Rb3MgBr5 (No. 140)
functional: HSE06
calculated E_gap: 4.91 eV

YTh2P3 (No. 71)
functional: r2SCAN
calculated E_gap: 0.00 eV

LaNiRuB2 (I-4m2)
functional: r2SCAN
calculated E_gap: 0.00 eV

CaMoO3(SeO3) (No. 2)
functional: HSE06
calculated E_gap: 3.42 eV

ScCoBN (No. 129)
functional: r2SCAN
calculated E_gap: 0.00 eV

Tl3CuF6 (No. 139)
functional: r2SCAN+U
calculated E_gap: 0.22 eV

Tl2Cr2O7 (No. 2)
functional: HSE06
calculated E_gap: 3.09 eV

Ag2IrF7 (C2/c)
functional: HSE06
calculated E_gap: 2.54 eV

Ca2SnAs2 (No. 127)
functional: HSE06
calculated E_gap: 0.00 eV

AgMn(SeO4)2 (C2/m)
functional: HSE06
calculated E_gap: 2.06 eV

IrPtZn4Ge2 (No. 187)
functional: r2SCAN
calculated E_gap: 0.00 eV

NaPdUS3 (No. 63)
functional: HSE06
calculated E_gap: 1.16 eV